Calculated properties

[TASK] Hf-site Sc near the a-HfO2/a-InGaZn4O7 interface, distance to interface 1 = 0.7 Å, in a-HfO2, O coordination number 5 (remark: one site in one model; shallow levels aren't counted): stable charge state at the VBM of amorphous InGaZn4O7 = 1 e, thermodynamically stable charge state for E_F at the a-InGaZn4O7 CBM = -1 e